Calculated properties

PBEsol+D3 predicts that a (11-20) slab of ordered In<sub>0.5</sub>Al<sub>0.5</sub>N (P3m1, trigonal) (8.3 Å thick film) (remark: doubtful: it includes the strain energy of another functional's geometry) has a surface energy γ of 1.77 J m⁻².
DFT-PBE predicts that HfWO<sub>5</sub> (Pm, monoclinic) has an a-axis length of 3.914 Å, a b-axis lattice constant of 3.825 Å and a lattice parameter c of 6.659 Å.
PET-OMat-S (machine-learned potential) gives a (100) slab of ordered W<sub>0.5</sub>Mo<sub>0.5</sub>Ni<sub>2</sub> (C2/m, monoclinic) (11.4 Å thick film) a surface energy γ of 2.50 J m⁻².
PET-OMat-S (machine-learned potential) gives Li<sub>4</sub>SbVO<sub>6</sub> (C2, monoclinic) an atomic volume of 9.7 Å^3/atom.
DFT-PBEsol gives the (11-20) surface of GaAl3N3P (P3m1) (8.2 Å film) an electron affinity of 3.63 eV.
HSE06@PBE gives a (10-10) slab of In<sub>5</sub>GaP<sub>6</sub> (P31m, trigonal) (18.7 Å thick film) a calculated minimum direct energy gap of 1.601 eV.
DFT-PBEsol predicts that a neutral Hg antisite on the Cd site in ordered Cd<sub>0.25</sub>Hg<sub>0.75</sub>Se<sub>0.25</sub>Te<sub>0.75</sub> (Pmm2, orthorhombic) (supercell of 32 atoms) has an average nearest-neighbor outward relaxation at the defect site of 0.013 Å and a displacement d<sub>max</sub> of the most displaced host atom of 0.014 Å.
MACE-MPA-0 (machine-learned potential) gives PdPtSi2 (Pmn21) a compression modulus of 165 GPa.
DFT (LDA) gives a (001)-oriented film of indium(III) phosphide (InP) (roughly 14 Å in thickness, outermost In sites occupied by Ga) (remark: doubtful) a DOS within ~0.2 eV of E<sub>F</sub> of 0.570 states/eV per atom.
DFT-r2SCAN predicts that ordered YAl<sub>0.5</sub>In<sub>0.5</sub>N<sub>2</sub> (Pmm2, orthorhombic) has an average electron effective mass of 0.47 mₑ.
DFT (LDA) predicts that Ge<sub>2</sub>Sb<sub>2</sub>SeS<sub>4</sub> (Cm, monoclinic) has an E<sub>form</sub> of -0.29 eV/atom.
PBEsol0 predicts that ordered Ge<sub>1.5</sub>Si<sub>1.5</sub>N<sub>4</sub> (P-6, hexagonal) has a calculated widest gap in the density of states around E<sub>F</sub> of 5.505 eV and a calculated energy separation between the highest filled and lowest empty states of 5.505 eV.